Calculated properties

Crystal & Space group & Case & Theory & Incompressibility [GPa] & measured \\
\hline
TaNb5Cd3Ag & Amm2 & - & PET-MAD-S 1.6 (machine-learned potential) & 122 & - \\
Hf-Ta-Mo compound HfTa₂Mo & P4/mmm & - & N12 & 182 & - \\
Ba₂YO₄ (barium yttrium oxide) & I4/mmm & - & SevenNet-0 (machine-learned potential) & 82 & - \\
ZrAgAl & P-6m2 & - & PBEsol & 118 & - \\
Sc-Al-In compound ScAlIn & F4̄3m & - & HSE06 & 65 & - \\
NbV2Au9 & P-3m1 & - & PET-OMat-S (machine-learned potential) & 140 & - \\
Sn₃Si₅ (tin silicide) & I4̄2m & - & SevenNet-0 (machine-learned potential) & 60 & - \\
Y-Pt-Al compound YPt₂Al₃ & P6/mmm & - & HSE06 & 140 & - \\
YGaF₆ (yttrium gallium fluoride) & R3̄ & - & PET-MAD-S 1.6 (machine-learned potential) & 15 & - \\
body-centered cubic vanadium metal & - & input structure in space group R3̄m & PBEsol & 198 & bulk modulus = 161.9 GPa (bcc) \\
MgAg₂SiSe₄ & I4̄ & - & PET-MAD-S 1.6 (machine-learned potential) & 50 & - \\
V₇Ge (vanadium germanide) & Pm3̄ & - & PBEsol & 198 & - \\
ScCu₂YO₄ (scandium copper yttrium oxide) & P3̄m1 & - & PBEsol & 136 & - \\
Ba-Y-Ag compound BaY₂Ag₃ & P4/mmm & - & PBEsol & 53 & - \\
Ru3Pd3Ge2Si & P-6 & - & PBEsol & 206 & - \\
Bi2Te2SeS & P-1 & - & rev-vdW-DF2 & 25 & - \\